{"formula": "tetragonal Pb2SeTe", "sg": "P4/nmm", "case": "neutral Te vacancy defect (Vac(Te)), 32-atom cell", "xc": "DFT (PBEsol)", "remark": "doubtful", "total spin moment ms of the cell [Bohr magnetons]": 0.116, "largest local spin magnetic moment μ_spin [Bohr magnetons]": 0.013}
{"formula": "orthorhombic ReLi5N4", "sg": "Pmmn", "case": "Mo at the Re position (Mo(Re)), 1 in 4", "xc": "DFT (r2SCAN)", "total spin moment ms of the cell [Bohr magnetons]": 1, "largest local spin magnetic moment μ_spin [Bohr magnetons]": 0.314, "median photon energy of the optical transitions [eV]": 5.471}
{"formula": "Rb2ReCl6", "sg": "Fm-3m", "case": "neutral He interstitial, 36-atom cell", "xc": "DFT (r2SCAN)", "remark": "not the ground state", "total spin moment ms of the cell [Bohr magnetons]": 12, "largest local spin magnetic moment μ_spin [Bohr magnetons]": 2.065}
{"formula": "tetragonal ZrSiO4", "sg": "I4_1/amd", "case": "C at the O position (C(O)), 1 in 24", "xc": "r2SCAN+rVV10", "total spin moment ms of the cell [Bohr magnetons]": 2, "largest local spin magnetic moment μ_spin [Bohr magnetons]": 0.913}
{"formula": "cubic Al4Mn3YO12", "sg": "Im-3", "case": "Pb at the Mn position (Pb(Mn)), 1 in 6", "xc": "mTASK", "remark": "not the ground state; doubtful: the cells may be in different spin or electronic states, so their differences needn't come from the stated change", "total spin moment ms of the cell [Bohr magnetons]": 21}
{"formula": "trigonal Ga7InSe6S2", "sg": "P3m1", "case": "Pb at the In position (Pb(In)), 1 in 4", "xc": "r2SCAN+D3(BJ)", "remark": "doubtful: the moment doesn't fit the electron count, so bands are partly filled on this k-mesh", "total spin moment ms of the cell [Bohr magnetons]": 0.778, "largest local spin magnetic moment μ_spin [Bohr magnetons]": 0.160}
{"formula": "monoclinic Al2Ga5ScN8", "sg": "Cm", "case": "Fe at the Ga position (Fe(Ga)) (site 5 of 5), 1 in 10", "xc": "DFT (r2SCAN)", "total spin moment ms of the cell [Bohr magnetons]": 5, "largest local spin magnetic moment μ_spin [Bohr magnetons]": 3.756}
{"formula": "double perovskite NiMnSc2O6", "case": "neutral Ni vacancy defect (Vac(Ni)), 40-atom cell", "xc": "DFT (PBEsol)", "remark": "not the ground state", "total spin moment ms of the cell [Bohr magnetons]": 16, "largest local spin magnetic moment μ_spin [Bohr magnetons]": 2.587}